[r²SCAN with HSE06 band edges] CrB on β-Ga2O3(010) (remark: this method failed its lab check): n-type Schottky barrier height = 0.51 eV, p-type Schottky barrier height = 3.67 eV
[r²SCAN with hybrid band edges] amorphous Al0.8Lu0.2O1.5 on GaN (remark: a learned potential made the glass; this method failed a lab check: barrier for electrons): ΔEc (Al₀.₈Lu₀.₂O₁.₅ minus GaN) = 2.42 eV
[r²SCAN+rVV10 with HSE06 band edges] hexagonal ZrB₂(101̄1) on a hexagonal BeO(112̄0) substrate (remark: this method failed a lab check: a barrier's change between two metals on one substrate): n-type Schottky barrier height = 4.59 eV, p-type Schottky barrier height = 5.00 eV
[r²SCAN with HSE06 band edges] VRh on ZnO(0001) (remark: this method failed its lab check): n-type Schottky barrier height = -0.28 eV, p-type Schottky barrier height = 2.78 eV
[r²SCAN with hybrid band edges] amorphous Si0.8Al0.2O1.63N0.18 on Si (remark: a learned potential made the glass; this method failed its lab check): ΔEc (Si₀.₈Al₀.₂O₁.₆₃N₀.₁₈ minus Si) = 2.473 eV, ΔEv (barrier for holes from Si into Si₀.₈Al₀.₂O₁.₆₃N₀.₁₈) = 4.635 eV
[r²SCAN+rVV10 with HSE06 band edges] Rh(111) on TiO2(110) (brookite structure): n-type Schottky barrier height = 0.65 eV; vs observed: Rh on TiO2 (rutile): Schottky barrier for electrons = 0.6 eV (n-type, in air)
[r²SCAN+rVV10 with HSE06 band edges] interface between Bi(0001) and bixbyite-structured In₂O₃(110): n-type Schottky barrier height = 0.24 eV
[r²SCAN with HSE06 band edges] Zr5Si3 on Si(111), with segregated Se (remark: this method failed its lab check): n-type Schottky barrier height = 0.45 eV, p-type Schottky barrier height = 0.67 eV
[r²SCAN with hybrid band edges] Al₀.₅B₀.₅O₀.₉₁N₀.₃₉/GaN stack (remark: a learned potential made the glass; this method failed a lab check: barrier for electrons): ΔEc (Al₀.₅B₀.₅O₀.₉₁N₀.₃₉ minus GaN) = 3.331 eV
[r²SCAN with HSE06 band edges] TaSn₂/Si(110) stack (remark: this method failed its lab check): n-type Schottky barrier height = 0.58 eV, p-type Schottky barrier height = 0.54 eV
[r²SCAN+rVV10 with HSE06 band edges] interface between Pt₃Sn(111) and BeO(101̄0): n-type Schottky barrier height = 5.74 eV
[r²SCAN with HSE06 band edges] YSb/InAs(100) stack (remark: this method failed a lab check: a barrier's change between two contacts on one III–V crystal; this method failed a lab check: a barrier's change between two nitrides or other such compounds on Si or Ge): n-type Schottky barrier height = -0.49 eV, p-type Schottky barrier height = 0.74 eV